DFT results

HSEsol gives tetragonal ZnHfN2 [I-42d] (+1.6% biaxial strain in the (001) plane) a calculated electronic band gap of 3.22 eV.